Calculated properties

crystal & system & functional & remark & result \\
\hline
hydrogen-passivated (2×1) reconstruction of the silicon (001) surface, outside the reaction site & reaction SiHCl3(g) → SiHCl2* + Cl* (dissociative adsorption; SiHCl2 goes to the Si atom and Cl to the Sb atom) at the two atoms of one dimer (bare Si and bare Sb), 2.36 nm² cell & HSE06-D3(BJ)//r²SCAN+rVV10 with a ωB97M-V cluster correction & r2SCAN+rVV10 missed its lab check on barriers; a lower path may exist; other bonds change too; the surface rearranged as it relaxed & Ea from the start of the path 1.31 eV; relative energy of the transition state (zero = separated reactants) 0.82 eV; ΔE‡_rev 0.86 eV; maximum uphill energy along the reaction pathway, from any state to any later one 1.31 eV \\
interstitial molecular O2 in amorphous indium gallium oxide (In:Ga = 2:1) & charge -2, as a peroxide ion, with O bonded to Ga at 2.02 Å, Ga at 2.17 Å, In at 2.42 Å, and O bonded to In at 2.22 Å, In at 2.22 Å & r²SCAN & a learned potential made the glass & internuclear separation of the bonded O–O pair 1.477 Å; ω_max of the defect (harmonic, host fixed) 882 1/cm; mean Bader charge on those oxygen atoms -0.71 e \\